Simulation summary

- tetragonal LiAgGa2S4 (I-42m, tetragonal): mBEEF enthalpy of formation -0.87 eV per atom
- orthorhombic Mg2GeO4 (Cmc21, orthorhombic): DFT (r2SCAN) enthalpy of formation -2.45 eV per atom
- orthorhombic ordered In0.75Al0.25As (Pmm2, orthorhombic): DFT (r2SCAN) enthalpy of formation -0.44 eV per atom
- SrPd3Au2 (P6/mmm): DFT (r2SCAN) enthalpy of formation -0.53 eV per atom